* HfF4 (100) surface, reaction Hf(OiPr)2* + F* + iPrOH(g) → Hf(OiPr)3* + HF(g) at a top Hf atom (originally bonded to 6 F), 1.52 nm² cell: r²SCAN+rVV10 (remark: not checked against measurements; a state may be metastable) reaction energy of the ligand's uptake 0.72 eV
* MgCl2 (10-14) surface, reaction Mg(acnac)* + Cl* + Hacnac(g) → Mg(acnac)2* + HCl(g) (acnac = 4-iminopent-2-en-2-olate) at a top Mg atom (originally bonded to 5 Cl), 1.56 nm² cell: ωB97M-V//r²SCAN+rVV10 (remark: not checked against measurements) reaction energy of the ligand's uptake 0.07 eV
* SrF2 (111) surface, reaction Sr(C2H5)* + F* + Zn(C2H5)2(g) → Sr(C2H5)2* + ZnF(C2H5)(g) at a top Sr atom (originally bonded to 7 F), 1.29 nm² cell: r²SCAN+rVV10 (remark: not checked against measurements) reaction energy of the ligand's uptake 1.99 eV
* SnF4(001), reaction Sn(OCH3)3* + F* + CH3OH(g) → Sn(OCH3)4* + HF(g) at a top Sn atom (originally bonded to 6 F), 1.65 nm² cell: HSE06-D3(BJ)//r²SCAN+rVV10 (remark: not checked against measurements; a state may be metastable) reaction energy of the ligand's uptake 0.64 eV
* sixfold-coordinated site on ScF3(100), reaction Sc* + F* + HCOOH(g) → Sc(HCOO)* + HF(g) at a top Sc atom (originally bonded to 6 F), 1.62 nm² cell: RPBE//r²SCAN+rVV10 (remark: not checked against measurements) reaction energy of the ligand's uptake -0.24 eV
* α-AlF3(01-12) at its sixfold site, reaction Al* + F* + Hhfac(g) → Al(hfac)* + HF(g) at a top Al atom (originally bonded to 6 F), 1.92 nm² cell: r²SCAN+rVV10 (remark: not checked against measurements) reaction energy of the ligand's uptake -1.24 eV
* β-ZrF4(100), reaction Zr* + en(g) → Zr(en)* (en = ethylenediamine) at a top Zr atom (originally bonded to 6 F), 1.54 nm² cell: RPBE//r²SCAN+rVV10 (remark: not checked against measurements) reaction energy of the ligand's uptake -1.10 eV
* CuCl (110) surface, reaction Cu(N2H4)* + N2H4(g) → Cu(N2H4)2* at a top Cu atom (originally bonded to 3 Cl), 1.60 nm² cell: HSE06-D3(BJ)//r²SCAN+rVV10 (remark: not checked against measurements; the whole slab distorted, so it may not be the real surface) reaction energy of the ligand's uptake -1.10 eV
* fluorinated monoclinic HfO2(-111) surface at a F coverage of 18.3 nm⁻², reaction Hf(acac)* + F* + Sn(acac)2(g) → Hf(acac)2* + SnF(acac)(g) at a top Hf atom (originally bonded to 6 F; already out on the surface, 6.3 Å from its lattice site), in a rebuilt form of the surface, 1.31 nm² cell: ωB97M-V//r²SCAN+rVV10 (remark: not checked against measurements; the surface has many rebuilt forms, and lower ones may exist; the surface is metastable, as it has a lower form) reaction energy of the ligand's uptake -1.04 eV
* bare (010) surface of β-Ga2O3, reaction Ga(SCH3)* + CH3SH(g) → Ga(SCH3)2* + H* (on O) at a top Ga atom (originally bonded to 3 O), 1.37 nm² cell: rev-vdW-DF2//r²SCAN+rVV10 (remark: not checked against measurements; a state may be metastable; the surface is metastable, as it has a lower form) reaction energy of the ligand's uptake -2.37 eV
* sixfold-coordinated site on GaF3(01-12), reaction Ga(OCH3)2* + F* + CH3OH(g) → Ga(OCH3)3* + HF(g) at a top Ga atom (originally bonded to 6 F), 2.01 nm² cell: rev-vdW-DF2//r²SCAN+rVV10 (remark: not checked against measurements; a state may be metastable) reaction energy of the ligand's uptake 0.34 eV
* InF3 (01-12) surface, reaction In* + DME(g) → In(DME)* (DME = 1,2-dimethoxyethane) at a top In atom (originally bonded to 6 F), 1.17 nm² cell: ωB97M-V//r²SCAN+rVV10 (remark: not checked against measurements) reaction energy of the ligand's uptake -1.39 eV
* fluorinated anatase TiO2(101) at 10.3 F/nm², reaction TiI* + F* + HI(g) → TiI2* + HF(g) at a top Ti atom (originally bonded to 4 O and 2 F), 1.16 nm² cell: rev-vdW-DF2//r²SCAN+rVV10 (remark: not checked against measurements; a state may be metastable) reaction energy of the ligand's uptake 0.65 eV
* fluorinated α-Al2O3(0001), with 10.2 F per nm², reaction Al(SCH3)* + F* + CH3SH(g) → Al(SCH3)2* + HF(g) at a top Al atom (originally bonded to 3 F and 3 O), in a rebuilt form of the surface, 1.37 nm² cell: r²SCAN+rVV10 (remark: not checked against measurements; the surface has many rebuilt forms, and lower ones may exist) reaction energy of the ligand's uptake 0.59 eV
* CrF3(01-12) at its fivefold site, reaction Cr* + F* + Hacac(g) → Cr(acac)* + HF(g) at a top Cr atom (originally bonded to 5 F), 1.27 nm² cell: r²SCAN+rVV10 (remark: not checked against measurements) reaction energy of the ligand's uptake -1.57 eV
* GaN(0001) with 75 % Cl coverage relative to top-layer Ga, reaction Ga(HCOO)* + Cl* + HCOOH(g) → Ga(HCOO)2* + HCl(g) at a top Ga atom (originally bonded to 3 N and 2 Cl), 1.05 nm² cell: RPBE//r²SCAN+rVV10 (remark: not checked against measurements; a state may be metastable; the polar slab has an unscreened field) reaction energy of the ligand's uptake 2.45 eV